Calculations on orthorhombic CaTiN<sub>2</sub> (space group Pmmn) with LDA (remark: doubtful: it includes the strain energy of another functional's geometry) yield an energy of formation of -1.78 eV/atom.

With PBEsol, we obtain for tetragonal Co<sub>4</sub>AgSn<sub>5</sub> (space group P4/mmm) an energy of formation of 0.10 eV/atom.

Calculations on orthorhombic Ag<sub>3</sub>NbS<sub>2</sub>Se<sub>2</sub> (space group Cmm2) with HSE06 yield an energy of formation of -0.58 eV/atom.

Calculations on orthorhombic Ba<sub>2</sub>ZnAsBi (space group Cmc2<sub>1</sub>) with PBEsol yield an energy of formation of -0.80 eV/atom.

In experiments on Ag2O (phase not stated), the formation enthalpy is -31 kJ/mol (from decomposition to the elements). With PBEsol, we obtain for Ag2O (space group P42/mnm) an energy of formation of 0.02 eV/atom.

Calculations on hexagonal Ti<sub>6</sub>CoS<sub>2</sub> (space group P-62m) with rMS-RPBEl (remark: doubtful: it includes the strain energy of another functional's geometry) yield an energy of formation of -0.76 eV/atom.

With HSE06, we obtain for WRuNiSi3 (space group R3m) (remark: doubtful: it includes the strain energy of another functional's geometry) an energy of formation of -0.19 eV/atom.

Calculations on monoclinic Pd<sub>3</sub>Se<sub>4</sub> (space group C2/m) with MACE-MPA-0 (machine-learned potential) yield an energy of formation of -0.29 eV/atom.